First-principles data

Compound	Symmetry	Case	Functional	Remark	Result
Sr3SiCl2	Immm	(010) surface, 13.2 Å film	PBEsol	-	surface energy per unit area 0.2 J/m²
BiTeS(110) surface	C2/m	4.1 Å film	r²SCAN	-	conduction band minimum below the vacuum level 4.1 eV
AlGaNSb(010) surface	Cc	11.2 Å film	HSE06	-	computed electronic band gap 1.2 eV
Sn3Y4La4GeO2	Amm2	-	PBEsol	-	computed electronic band gap 0.0 eV
Al2Ga5InP8	Pm	neutral In antisite on the Ga site (In_Ga) (site 4 of 5), 32-atom cell	r²SCAN	-	mean radial shift ⟨Δr⟩ of the defect's first neighbours (negative if inward) 0.122 Å; maximum atomic displacement in the host lattice 0.143 Å
AgPd2Sb(110) surface	Fm-3m	9.1 Å film	AM05	-	E_vac − E_F 4.5 eV
Zr4S5SeTe2	Pm	-	HSE06+D3(BJ)	-	computed minimum direct band gap 0.656 eV
beta-NaFeO2-type MgSiN2	-	N-site Se (Se_N) (site 1 of 2), 1 in 16	TASK	-	M_tot per cell 0.994 μ_B; largest local magnetic moment (spin contribution) 0.177 μ_B
MoInO4	P21/c	(001) surface, 7.3 Å film	HSE06	-	computed minimum direct band gap 2.353 eV; largest local magnetic moment (spin contribution) 0.000 μ_B
Zn3SiGe2P6	C2	-	PBEsol	-	enthalpy of formation -0.2 eV per atom
MoZr2Mg	P4/mmm	neutral Mo antisite on the Mg site (Mo_Mg), 32-atom cell, from the pure elements	PBEsol	-	E_f 0.5 eV
Rb2NbCl6	Fm-3m	Sb substituting for Nb, 1 in 4	PET-OMat-S (machine-learned potential)	-	substitution energy E_sub 1.7 eV
In3Pd2	-	thin (100)-oriented layer, about 11 Å thick	vdW-DF3-opt1	-	E_vac − E_F 4.7 eV
GaNiRuMg(110) surface	F-43m	4.2 Å film	BEEF-vdW	doubtful: it includes the strain energy of another functional's geometry	surface energy per unit area 1.4 J/m²
CoTaTe2	P21/c	Te-site P (P_Te) (5-fold site), 1 in 16	r²SCAN+D3(BJ)	-	DOS within ~0.4 eV of E_F 0.684 states/eV per atom
RhIr8(100) surface	I4/mmm	12.2 Å film	HISS	-	computed electronic band gap 0.0 eV